r2SCAN molecular dynamics run on bare β-Mo2N(001), recoil ejection of N from the surface, outermost surface N, 5-fold coordinated to Mo, one run after a 8.748 eV kick straight out along the normal, lateral cell area 1.44 nm², 0 K finished: kinetic energy of the N along the normal (at 5 fs) = 7.72 eV, kinetic energy of the N along the normal (at 10.57 fs) = 5.53 eV, kinetic energy of the N along the normal (at 16.21 fs) = 3.39 eV, kinetic energy of the N along the normal (at 25.56 fs) = 1.53 eV, kinetic energy of the N along the normal (at 39.62 fs) = 0.68 eV, kinetic energy of the N along the normal (at 56.46 fs) = 0.44 eV
r2SCAN+rVV10 run on perovskite cell of 8 CaTiO3 units with co-substitution of 4 Ca by Ba and 4 Ti by Zr, single quasirandom supercell with P1 symmetry at zero stress, pseudocubic axes a, b, c from shortest to longest (remark: not checked against measurements; the perovskite cell's tilts and polarity may come from its cation order) finished: largest deviation of a cell angle from 90° = 0.1 degrees
LAK on r2SCAN geometries run on amorphous In-Ga-Zn-O (In:Ga:Zn = 2:1:3), H atom (neighbours Zn at 1.65 Å (which has 3 O), Ga at 1.77 Å (4 O); nearest O at 2.52 and 2.54 Å) at an O vacancy with one H 3.5 Å away (charge 0; as H on metal; the missing O was bonded to 1 Ga and 3 Zn; the metals nearest to the vacant site are Zn at 1.6 Å, Zn at 2.0 Å, Zn at 2.0 Å, Zn at 2.2 Å and Zn at 3.2 Å) (remark: not checked against measurements; a learned potential made the glass; this form is never the stable one in HSE06) finished: isotropic ¹H hyperfine coupling = 1.1 MHz, principal ¹H hyperfine value (smallest in size) = 0.2 MHz, principal ¹H hyperfine value (middle in size) = 0.3 MHz, principal ¹H hyperfine value (largest in size) = 2.8 MHz
DFT (PBEsol) run on OH-terminated α-cristobalite SiO2(101) with 4.9 single Si-OH groups per nm², band of the rock of CH3 bonded to Si (mixed with the antisymmetric Si-C stretch of CH3 bonded to Si; the 2nd highest in wavenumber of 3 such; 2 modes per cell) at the reacting site before the step O-SiMe3* + Si2Cl6 → O-Si(SiCl3)Cl2* + SiMe3Cl (earlier: SiMe3(NMe2) binds at O-H and loses NMe2 as HNMe2; SiCl3 = trichlorosilyl), in-plane cell area of 1.6 nm² (remark: not checked against measurements) finished: infrared intensity (per cell, field normal to the surface) = 0.1 km/mol
LAK on r2SCAN geometries run on InAlP2:Si (space group P-4m2) with Si substituting 6.25% of P, [Si_P] = 1.4×10²¹ cm⁻³, ordered alloy, periodic dopants in charge state q = 0, undoped lattice parameters from r2SCAN, w/o SOC (remark: the same calculation in HSE06 missed its lab check) finished: calculated change in the band gap (undoped host with as many holes in jellium) = 0.048 eV, optical effective mass (undoped host with as many holes in jellium) = 0.740 m_e, unscreened plasma energy (undoped host with as many holes in jellium) = 1.59 eV
LAK on r2SCAN geometries run on MgZnO2 (Pmc21) with Nb on 6.25% of the Mg sites (1.3×10²¹ cm⁻³), ordered alloy, periodic array of neutral dopants, at the undoped r2SCAN lattice, no spin-orbit coupling (remark: not checked against measurements) finished: shift of the valence band edge on doping (aligned at the host's cores) = -0.058 eV, spectral weight kept by the valence band edge = 93 %, share of the valence band edge on Nb = 0.3 %, spin splitting of the valence band edge (minority minus majority) = 0.007 eV, shift of the conduction band edge on doping (aligned at the host's cores) = -0.051 eV, spectral weight kept by the conduction band edge = 96 %
r2SCAN+rVV10 run on Hf0.5Zr0.5O2:(Mg,Nb) in the polar Pca2₁ phase, on 6.25% and 12.5% of cation sites respectively, zero stress, single Hf13Zr13Nb4Mg2O64 SQS, lowest-energy unconstrained switching path found, 32 f.u. reversed (remark: not checked against measurements) finished: switching barrier = 39.5 meV per formula unit
optB88-vdW//rev-vdW-DF2 run on N2H4* → 2 NH2* on (CH3)3CN-precovered Mo(321) (3.0 (CH3)3CN/nm²), in-plane cell area 1.67 nm² (remark: the same calculation in rev-vdW-DF2 missed its lab check on clean surfaces' barriers; the layer has a lower arrangement that the search missed; the layer rearranges into a higher form than its reference, and a lower one may exist; the search may have missed a lower arrangement of the layer) finished: activation barrier from the adsorbed reactant = 0.16 eV, reverse activation barrier from the separately adsorbed products = 3.51 eV